DFT results

hybrid DFT (HSE06) predicts that Au3Bi (space group No. 139) has a ΔEf of 0.08 eV/atom.
SevenNet-l3i5 (machine-learned potential) gives bismuth indate (space group No. 62) a ΔEf of -1.37 eV/atom.
DFT (PBEsol) gives PbCo2F6 (space group No. 162) a ΔEf of -1.87 eV/atom.
MACE-MPA-0 (machine-learned potential) predicts that LaMnNP (space group No. 129) has a ΔEf of -1.19 eV/atom.
r2SCAN+D3(BJ) predicts that C12H16Cl2AgN4O2 (space group No. 2) (remark: doubtful: a missing or small moment may come from starting with too little spin, or none) has a ΔEf of -0.21 eV/atom.
PET-OMat-S (machine-learned potential) gives Rb2PbI4 (space group No. 12) a ΔEf of -1.26 eV/atom.
DFT-LDA gives MoNi3 (space group Pmmn) (remark: doubtful: it includes the strain energy of another functional's geometry) a ΔEf of -0.14 eV/atom.
MACE-MPA-0+D3(BJ) (machine-learned potential) predicts that CuGe2O5 (space group No. 2) has a ΔEf of -1.51 eV/atom.
DFT (r2SCAN) gives Cd4Zn6TeS3Se6 (space group Pm) (remark: doubtful: it includes the strain energy of another functional's geometry) a ΔEf of -0.78 eV/atom.
r2SCAN+rVV10 gives Ta2MoAl7Co (space group No. 8) a ΔEf of -0.24 eV/atom.
MACE-MPA-0 (machine-learned potential) gives Ag3Sn2 (space group C2/m) (remark: doubtful) a ΔEf of 0.07 eV/atom.
optB88-vdW gives Ba2Cu2AsSbF2 (space group P4mm) (remark: doubtful: it includes the strain energy of another functional's geometry) a ΔEf of -1.89 eV/atom.